According to DFT-r2SCAN, Er-substituted GaN in the zinc blende structure, with an Er cation site fraction of 50% (zero pressure, one Ga24Er24N48 SQS) (remark: not checked against measurements) has an energy relative to the wurtzite phase of 119.9 meV per formula unit. According to RPBE//rev-vdW-DF2, CH2CHCH2 adsorbed on (100)-oriented, Co/Si-terminated CoSi after prior adsorption of 8.5 SiCl per nm² (lateral cell area: 1.17 nm²) (remark: the same calculation in rev-vdW-DF2 missed its lab check on clean surfaces; the program warned about an electronic state; an adsorbed state may be short-lived; the search may have missed a lower arrangement of the layer; it binds differently on the clean surface) has a change in adsorption energy from the clean surface (positive if weaker) of 1.72 eV. At the HSE06 on r2SCAN geometries level, an H atom (neighbours Ga at 1.64 Å (which has 4 O), Ga at 1.65 Å (4 O); nearest O at 2.19 and 2.21 Å) at interstitial H (charge -1; as H on metal; nearest metals Ga at 1.6 Å, Ga at 1.7 Å, Ga at 2.5 Å, Ga at 2.6 Å and Ga at 3.2 Å) in amorphous Ga2O3 (remark: such values missed their lab check, which had only other elements; a learned potential made the glass; usually not the lowest form at this charge) shows a quadrupole coupling C_Q of ²H of 0.109 MHz and a field-gradient asymmetry η of 0.06. According to HSE06 on r2SCAN+rVV10 geometries, antipolar orthorhombic (Pbca) ZrO2 with Si on 3.12% of the cation sites and uncompensated vacancies on 1.56% of the O sites (stress-free, one quasi-random Zr31SiO63 cell) (remark: not checked against measurements) has a calculated band gap (counting any defect levels) of 2.83 eV. At the DFT-r2SCAN level, chlorine at the coincidence-lattice interface of copper (111) with the (0001) face of β-phase Si3N4 (one impurity atom per 0.50 nm², near-coincidence match of 9:1 surface cells, in-plane rotation 0°, misfit accommodated by straining Si3N4 -0.3% and -0.3%) (remark: this method missed its lab check; an idealized interface, with no sites tried inside the Si3N4; the conductor would break within itself first; the fracture surfaces are metastable) shows a Rice-Wang change in the work of separation per solute atom (negative if embrittling) (solute on the Cu fracture surface) of -2.72 eV and a change in the work of separation per area (solute on the Cu fracture surface) of -0.87 J/m². According to r2SCAN with HSE06 band edges, a Fe interstitial in c-BP (remark: a lower state may be missing) has a highest stable charge of 1 e and a lowest stable charge of 0.00 e. According to r2SCAN+rVV10, Sr and Si co-doped wurtzite GaN (8.33% and 8.33% of cation sites, respectively) (zero pressure, one Ga40Sr4Si4N48 SQS) has an effective coordination number of N of 3.6 and a mean bond length of N of 1.928 Å. At the r2SCAN+rVV10 level, the reaction HI(g) → I(surface) + 1/2 H2(g) on initially clean Cu(100) after adsorption of 11.8 I atoms per nm² (A = 1.01 nm² per surface cell) (remark: this method missed its lab check; a rebuilt layer, which a real surface needn't reach) shows a mean reaction energy (from zero up to this coverage) of -1.22 eV.